Computed values

compound  space group  system  theory  remark  result  experiment
hexagonal La2O3 (lanthanum oxide)  #191  P321 before optimization  DFT-PBEsol  -  minimum optical phonon frequency ω_min at the Γ point (imaginary modes negative) 73.88 cm⁻¹; mean high-frequency relative permittivity 3.723  La2O3 (P-3m1): electronic permittivity 4 (from refractive index squared)
monoclinic SnGe2O6  #5  -  TPSS  -  effective mass of electrons 0.42 mₑ  -
BiSbSe2Te  -  ultrathin sheet  DFT-PBEsol  -  E_f -0.19 eV atom⁻¹  -
LiRuIn2  Fm-3m  +4.5% biaxial strain in the (110) plane, other dimensions held  WC  -  electronic DOS in a window of about ±0.2 eV centered on the Fermi energy 0.541 states/eV per atom; avg. Fermi velocity v_F 5.979 10⁵ m/s  -
hexagonal CdS (cadmium sulfide)  #194  -  GW (G0W0@PBE)  -  calculated band gap 1.16 eV  CdS (phase not stated): band gap 2.42 eV (direct, bulk)
monoclinic ordered WSe1.75S0.25  #8  (001) biaxial strain, ε = -1%  GFN1-xTB (tight binding)  -  V/N 18.3 Å³ per atom  -
rhombohedral InAlO3  #161  -  HSE06@PBE  -  calculated band gap 4.04 eV  -
MgAlCH  P4/mmm  -  DFT-PBEsol  -  electronic DOS in a window of about ±0.2 eV centered on the Fermi energy 0.112 states/eV per atom; G_H 82.38 GPa; VRH Young's modulus 202.8 GPa; elastic stiffness c11 286.4 GPa; elastic stiffness c12 55.69 GPa; elastic stiffness c13 43.41 GPa  -
BiSb3S6  -  sheet, +1% uniaxial strain in its plane, at right angles to a shortest lattice vector  DFT-PBE  doubtful  VBM depth below vacuum 5.42 eV  -
inverse Heusler Mn2CoSi  F-43m  -  MACE-MPA-0 (machine-learned potential)  -  E_f -0.40 eV atom⁻¹  -
hexagonal ScFe4AlN2  #187  -  DFT-PBEsol  not the ground state  calculated band gap 0.00 eV  -
C15 NaPt2  -  -  SevenNet-l3i5 (machine-learned potential)  -  E_f -0.38 eV atom⁻¹  -